Simulation summary

At the HSE06 on r²SCAN geometries level, a Ga atom (bonded to 4 O; 3.56 Å from the defect) at interstitial H (charge -1; as a hydroxyl; nearest metals Ga at 2.4 Å, Ga at 2.6 Å, Ga at 2.7 Å, Zn at 3.0 Å and Ga at 3.2 Å) in a-GaZnO (Ga:Zn = 5:1) (remark: such values missed their lab check; a learned potential made the glass; metals trap two of the electrons; the sign means little, as η is near 1) shows a C_Q (e²qQ/h) of ⁷¹Ga of -7.3 MHz.
At the r2SCAN meta-GGA level, an O vacancy with 2 La in place of 2 Hf beside it near the interface of orthorhombic HfO2(100) on amorphous SiO2 (in o-HfO₂, 0.7 Å away from interface 1) (remark: one site in one model; a metastable level in HSE06; includes a wider rearrangement of the stack; the same calculation in HSE06 missed its lab check) shows an ε(-1/-2) − E_VBM (orthorhombic HfO₂) of 4.09 eV.
According to r²SCAN with HSE06 band edges + a hydrogenic model with r²SCAN's band mass, Br_O in monoclinic WO₃ [P2₁/c] (Wyckoff position 4e, coordinated by 2 W at 1.97 Å on average) (remark: the host's gap is unsure; this method missed its lab check) has an E(0/+) - E_VBM of 3.09 eV and an E_CBM - E(0/+) of 0.01 eV.
According to PBEsol on rescaled r²SCAN geometries, an isolated 1.17 nm thick (101̄0) slab of trigonal Pd₂Al₃ [P3̄m1] (10-atomic-layer slab, Al termination on both surfaces, 300 K, current ∥ [0001]) (remark: not checked against measurements) has a ballistic conductance per unit width at E − E_F = -0.2 eV of 4.77 G₀/nm, a ballistic conductance per unit width at E − E_F = -0.1 eV of 4.74 G₀/nm, a ballistic conductance per unit width at E − E_F = +0.1 eV of 5.40 G₀/nm and a ballistic conductance per unit width at E − E_F = +0.2 eV of 5.86 G₀/nm.
According to r²SCAN molecular dynamics, one impact of a neutral 25 eV Ar atom on reconstructed, unterminated monoclinic HfO₂ (001) (θ_i = 0°, aimed at a spot 0.1 Å from the highest-lying Hf atom, trajectory line 1.72 Å from O lying at the top and 0.10 Å from Hf lying 0.9 Å below the top, T = 0 K, depth counted down from the host's highest atom, negative above it) (remark: one trajectory, not a mean) has a projectile depth after 1.2 fs of -3.47 Å, a projectile depth after 7.1 fs of -2.82 Å, a projectile depth after 13 fs of -2.17 Å, a projectile depth after 18.9 fs of -1.53 Å, a projectile depth after 26.2 fs of -0.81 Å and a projectile depth after 30.2 fs of -0.60 Å.
At the HSE06 hybrid DFT level, Ti_Zr–Ca_Zr in m-ZrO₂ (energetically preferred configuration in each charge state) (remark: the pair may not be bound; the supercell may bias an open shell's anisotropy; not checked against measurements) shows a sensitivity of the defect formation energy to biaxial tensile strain in the (001) plane, charge state -3, electron chemical potential at the VBM of -222 meV/% and a slope of defect formation energy vs. tensile strain, uniaxial stress along [100], charge -3, Fermi level at the valence band edge of -147 meV/%.
At the rev-vdW-DF2 level, N migration toward the interior of rhodium at its stepped (211) surface (5.6 N/nm² (4/cell), weakest-bound adatom, surface → subsurface (≤ 2.15 Å deep), most stable site of each, rest on the surface) (remark: not checked against measurements; metastable, as a structure with two adatoms bonded lies lower) shows an energy barrier for the entire pathway, neglecting zero-point vibrational energy of 1.04 eV, a shift in activation energy due to zero-point vibrations of 0.02 eV and an attempt frequency at 300 °C of 3.5e+12 s⁻¹.
At the r2SCAN meta-GGA level, an In atom (bonded to 5 O; 3.73 Å from the defect) at an O vacancy holding one H (charge -1; as H on metal; the missing O was bonded to 2 In and 2 Zn; nearest metals In at 1.7 Å, In at 2.0 Å, Zn at 2.3 Å, Zn at 2.9 Å and Ga at 3.6 Å) in amorphous In-Ga-Zn oxide (In:Ga:Zn = 5:1:3) (remark: not checked against measurements; a learned potential made the glass; it may ionize in a larger cell; metals trap two of the electrons, and in HSE06 such forms are almost never as stable as charge +1; without the cell's charged background, about 0.2 eV higher per unit of positive charge; with the core hole its sign may differ) shows a ΔE_B(In 1s, initial state) with respect to the pristine-film In average of 0.10 eV and a change in the atom's initial-state In 1s binding energy on introducing the defect of 0.04 eV.
According to PBEsol on r²SCAN geometries, Sc migration by the vacancy mechanism in Ag [Fm-3m] (on Ag's site, paired with a vacancy of Ag) (remark: not checked against measurements) has a 3D migration barrier of 0.69 eV, a highest saddle-point energy for solute jumps, relative to the most stable solute–vacancy pair of 0.64 eV and a vacancy–solute binding energy, positive for attraction of -0.05 eV.
At the HSE06 hybrid DFT level, Cs adatom on a freestanding 2H-MoS₂ monolayer (remark: such sites, shapes and spins missed their lab check) shows a total magnetic moment (spin only) in charge state +1 of 0.0 μ_B, a nearest-neighbour Cs–S distance in charge state +1 of 3.61 Å, a Cs height above the top atomic layer in charge state +1 of 3.11 Å and a Bader charge of the Cs atom in charge state +1 of 0.94 e.
According to HSE06 hybrid DFT, Hᵢ–La_Zr in HfZrO₄ [Pc] (polar orthorhombic phase, Hf and Zr in alternate (001) planes, charge -1, spin 1/2, about C1 symmetry, nucleus: Zr with 7 O at 2.12 to 2.38 Å and 1 H at 2.43 Å, with the most spin) (remark: hardly checked against measurements for such a metal; this charge is never the stable one; the orbital term is left out, and may be large; the isotropic part lacks core polarization) has a Zr-91 spin-dipolar hyperfine constant A_dip (A∥ = A_iso + 2A_dip) of -12.3 MHz.
According to HISS, an O-vacancy defect with NH added, near the a-La₂O₃/a-SiO₂ heterointerface (in the amorphous La₂O₃, 0.5 Å away from interface 1) (remark: one site in one model; a nearby site is lower; a lower state of another sort isn't counted; a lower structure may be missing; the passivant doesn't stay bonded at the defect; its depth differs with its charge; not checked against measurements) has an E_b (positive if bound) relative to an isolated NH radical at fixed charge +2 of 5.97 eV.
At the HSE06 hybrid DFT level, an N DB with three Ga back bonds near the Si₃N₄/GaN interfaces on the polar faces (0.9 Å into the GaN from interface 2, the N face, (000-1), of GaN against Si3N4, total charge 0, reaction: N• + H2 → N-H + H) (remark: one path at one site in one model; an end point may not be fully relaxed; not checked against measurements) shows an asymptotic reaction energy (separated reactants to separated products) of -0.37 eV.
According to HSE06 on r²SCAN geometries, an In atom (with a share of the trapped electrons; neighbours O at 2.18, 2.21, 2.22 and 2.35 Å; nearest metal Zn at 2.65 Å; 1.7 Å from the defect) at an O vacancy (charge 0; the missing O was bonded to 2 In and 2 Zn; nearest metals In at 1.7 Å, Zn at 2.1 Å, Zn at 2.4 Å, In at 2.6 Å and Zn at 3.2 Å) in a-InZnO (In:Zn = 1:2) (remark: such values missed their lab check, which had only other elements; a learned potential made the glass; it may ionize in a larger cell) has a C_Q (e²qQ/h) of ¹¹⁵In of -132 MHz and an electric-field-gradient (EFG) asymmetry η of 0.65.
At the HSE06 on r²SCAN geometries level, Sc_Si at the Si core of the Lomer edge dislocation in cubic SiC [F4̄3m] (Burgers vector 1/2⟨110⟩, line along ⟨110⟩, glide plane (001), core structure: 5/7 ring, one defect per 12.3 Å of line) (remark: the same calculation in r2SCAN missed its lab check in Si; the crystal between the cell's cores is strongly sheared) shows a defect–dislocation interaction energy at defect charge q = -1, with attraction counted as positive of 2.22 eV and a defect–dislocation interaction energy at defect charge q = 0, with attraction counted as positive of 2.08 eV.
At the DFT (PBEsol) level, the band of the antisymmetric Si-B stretch of BH2 bonded to two Si (mixed with the motion of the slab's own bonds; one mode per cell) at the reacting site after the step B2H6(g) → BH3* + BH3(g) (at the two atoms of one dimer (bare Si and bare Si)) on (2×1)-reconstructed Si₀.₂₅Ge₀.₇₅(001) surface terminated with hydrogen except at the reaction site (simulation cell of 2.5 nm²) (remark: the product may have lower forms) shows a wave number (harmonic) of 415 1/cm.